formula	symmetry	method	remark	total magnetic moment per atom [Bohr magnetons per atom]	measured
C1b MnRhSb	-	BEEF-vdW	-	1.2	saturation moment per atom 1.21 μB (C1_b half-Heusler)
Rb$_{2}$MgMnF$_{6}$	P4/mmm, tetragonal	rSCAN	not the ground state	0.5	-